DFT results

Calculations on Hf on Al's site in wurtzite AlN (P63mc) (charge +1, atom: N with 3 Al at 1.89 to 1.91 Å and 1 Hf at 2.02 Å, 2.0 Å from the defect) with HSE06 ΔSCF on r²SCAN geometries (remark: such values missed their lab check) yield a change in nitrogen 1s binding energy from its perfect-crystal value of 0.65 eV. With PBEsol ΔSCF on r²SCAN+rVV10 geometries, we obtain for an N atom (bonded to 2 C and Si, and to Al of the surface) of intact adsorbed SiH3(NEt2) on am-Al₂O₃ with a surface OH concentration of 7.2 per nm² (coverage 0.90 per nm²) (remark: not checked against measurements; one small patch, and a learned potential made the glass; the surface is metastable, as it has a lower form) a core-level N 1s binding-energy shift (relative to N bonded to 2 C and Si in gaseous SiH3(NEt2)) of 0.76 eV.